## formation of [RhCl₄(H₂O)₂]⁻ from [RhCl₃(H₂O)₃] and Cl⁻ in water with release of H₂O
r²SCAN-D4/SMD//B3LYP-D4 with no outer waters results
remark: the same calculation in ωB97M-V/SMD missed its lab check; the method's mean absolute error on like measurements is 10.1 log units
lg K for complex formation at 25 °C: 8.4

## displacement of one H₂O from [Au(C₂H₃N₃)(OH)] by C₂H₂N₃⁻ to yield [Au(C₂H₂N₃)₂]⁻ in water, ligand, in any protonation state: 1,2,4-triazole
LC-ωPBE-D3(BJ)/SMD//B3LYP-D4 with no outer waters results
remark: the same calculation in ωB97M-V/SMD missed its lab check; the method's mean absolute error on like measurements is 10.4 log units
lg K for complex formation at 25 °C: 14.9

## [Fe(CN)(H₂O)₅]²⁺ + CN⁻ = [Fe(CN)₂(H₂O)₄]⁺ + H₂O (aqueous), ligand, in any protonation state: cyanide
LC-ωPBE-D3(BJ)/SMD//B3LYP-D4 with no outer waters results
remark: the same calculation in ωB97M-V/SMD missed its lab check; the method's mean absolute error on like measurements is 10.4 log units
lg K for complex formation at 25 °C: 16.2

## [Ba(H₂O)₉]²⁺(aq) + C₁₀H₁₂N₂O₈⁴⁻(aq) ⇌ [Ba(C₁₀H₁₂N₂O₈)(H₂O)₂]²⁻(aq) + 7 H₂O, ligand, in any protonation state: ethylenediaminetetraacetate
r²SCAN-D4/SMD//B3LYP-D4 with 12 explicit outer waters results
remark: the same calculation in ωB97M-V/SMD missed its lab check; the method's mean absolute error on like measurements is 2.9 log units
lg K for complex formation at 25 °C: 18.8

## reaction of [Co(H₂O)₆]³⁺ with C₃H₄N₂ in water to yield [Co(C₃H₄N₂)(H₂O)₅]³⁺ and H₂O, ligand, in any protonation state: imidazole
ωB97M-V/C-PCM//B3LYP-D4 with no outer waters results
remark: the same calculation in ωB97M-V/SMD missed its lab check; a species may have a lower form
lg K for complex formation at 25 °C: 14.6

## addition of one C₆H₄O₂²⁻ to aqueous [In(C₆H₄O₂)₂(H₂O)₂]⁻, giving [In(C₆H₄O₂)₃]³⁻ with release of 2 H₂O, ligand, in any protonation state: catecholate
r²SCAN-D4/SMD//B3LYP-D4 with 12 explicit outer waters results
remark: the same calculation in ωB97M-V/SMD missed its lab check; the method's mean absolute error on like measurements is 2.9 log units
lg K for complex formation at 25 °C: 9.4

## aqueous equilibrium [Cu(CN)2(H2O)]⁻ + CN⁻ ⇌ [Cu(CN)3]²⁻ + H2O, ligand, in any protonation state: cyanide
DLPNO-CCSD(T)/CBS//B3LYP-D4 plus ωB97M-V/SMD solvation with no outer waters results
remark: the same calculation in ωB97M-V/SMD missed its lab check; the method's mean absolute error on like measurements is 9.5 log units
lg K for complex formation at 25 °C: 6.6

## aqueous complexation reaction [Cr(H₂O)₆]³⁺ + I⁻ = [CrI(H₂O)₅]²⁺ + H₂O
r²SCAN-D4/SMD//B3LYP-D4 with 12 explicit outer waters results
remark: the same calculation in ωB97M-V/SMD missed its lab check; the method's mean absolute error on like measurements is 2.9 log units
lg K for complex formation at 25 °C: -4.1

## the aqueous equilibrium [Ga(H2O)6]³⁺ + C10H8N2 ⇌ [Ga(C10H8N2)(H2O)4]³⁺ + 2 H2O, ligand, in any protonation state: 2,2′-bipyridine
ωB97M-V/SMD//B3LYP-D4 with 12 explicit outer waters results
remark: this method missed its lab check; the method's mean absolute error on like measurements is 2.5 log units
lg K for complex formation at 25 °C: 8.1
standard reaction Gibbs energy at 25 °C: -46.5 kJ/mol

## H₂P₂O₇²⁻ binding to [Ce(H₂O)₈]³⁺ in water to give [Ce(H₂P₂O₇)(H₂O)₇]⁺ with release of H₂O, ligand, in any protonation state: pyrophosphate
PBE0-D3(BJ)/SMD//B3LYP-D4 with no outer waters results
remark: the same calculation in ωB97M-V/SMD missed its lab check; the method's mean absolute error on like measurements is 10.0 log units
lg K for complex formation at 25 °C: 14.2

## the aqueous equilibrium [Rh(H2O)6]³⁺ + C2H7NO ⇌ [Rh(C2H7NO)(H2O)4]³⁺ + 2 H2O, ligand, in any protonation state: ethanolamine
PBE0-D3(BJ)/SMD//B3LYP-D4 with no outer waters results
remark: the same calculation in ωB97M-V/SMD missed its lab check; the method's mean absolute error on like measurements is 10.0 log units; a structure keeps a stray imaginary mode
lg K for complex formation at 25 °C: 19.3

## ligand substitution [Ca(H₂O)₈]²⁺ + SO₄²⁻ ⇄ [Ca(SO₄)(H₂O)₇]⁰ + H₂O in aqueous medium, ligand, in any protonation state: sulfate
PBE0-D3(BJ)/SMD//B3LYP-D4 with 12 explicit outer waters results
remark: the same calculation in ωB97M-V/SMD missed its lab check; the method's mean absolute error on like measurements is 3.3 log units
lg K for complex formation at 25 °C: 5.7

## aqueous equilibrium [Ag(C2H4NO2)(H2O)3] + C2H4NO2⁻ ⇌ [Ag(C2H4NO2)2]⁻ + 3 H2O, ligand, in any protonation state: glycinate
ωB97M-V/SMD//B3LYP-D4 with no outer waters results
remark: this method missed its lab check; the method's mean absolute error on like measurements is 9.3 log units
lg K for complex formation at 25 °C: 8.7
standard reaction Gibbs energy at 25 °C: -49.6 kJ/mol

## [VO(H₂O)₅]²⁺ + NO₃⁻ = [VO(NO₃)(H₂O)₄]⁺ + H₂O (aqueous), ligand, in any protonation state: nitrate
PBE0-D3(BJ)/SMD//B3LYP-D4 with 12 explicit outer waters results
remark: the same calculation in ωB97M-V/SMD missed its lab check; the method's mean absolute error on like measurements is 3.3 log units; a structure keeps a stray imaginary mode
lg K for complex formation at 25 °C: 1.9

## the aqueous equilibrium [Mn(H2O)6]³⁺ + HPO4²⁻ ⇌ [Mn(H2PO4)(OH)(H2O)4]⁺ + H2O, ligand, in any protonation state: phosphate
r²SCAN-D4/SMD//B3LYP-D4 with 12 explicit outer waters results
remark: the same calculation in ωB97M-V/SMD missed its lab check; the method's mean absolute error on like measurements is 2.9 log units
lg K for complex formation at 25 °C: 9.4

## the aqueous equilibrium [Bi(CH3N5)(OH)(H2O)5]²⁺ + CH2N5⁻ ⇌ [Bi(CH3N5)2(OH)2(H2O)]⁺ + 3 H2O, ligand, in any protonation state: 5-aminotetrazolate
ωB97M-V/C-PCM//B3LYP-D4 with no outer waters results
remark: the same calculation in ωB97M-V/SMD missed its lab check
lg K for complex formation at 25 °C: 11.1